With DFT-r2SCAN, we obtain for Bi2Ir2O7 (space group Fd-3m) a shear modulus μ of 90 GPa and a Young's modulus (Y) of 235 GPa.

Calculations on NiSeO3 (space group No. 62) with r²SCAN+U+rVV10 yield a shear modulus μ of 69 GPa and a Young's modulus (Y) of 173 GPa.

With DFT-r2SCAN, we obtain for NiPtZn3Si (space group F-43m) a shear modulus μ of 49 GPa and a Young's modulus (Y) of 133 GPa.

Calculations on Cr4C3N (space group No. 160) with DFT-r2SCAN yield a shear modulus μ of 238 GPa and a Young's modulus (Y) of 573 GPa.

Calculations on Li3Ti3Ta5Co8Si8 (space group No. 160) with DFT-r2SCAN yield a shear modulus μ of 121 GPa and a Young's modulus (Y) of 301 GPa.

Calculations on MgNi2H3 (space group Cmce) with DFT-r2SCAN yield a shear modulus μ of 63 GPa and a Young's modulus (Y) of 163 GPa.

With r²SCAN+rVV10, we obtain for Fr2O (space group No. 166) a shear modulus μ of 7 GPa and a Young's modulus (Y) of 18 GPa.

Calculations on BiNb3O10 (space group No. 2) with DFT-r2SCAN yield a shear modulus μ of 65 GPa and a Young's modulus (Y) of 163 GPa.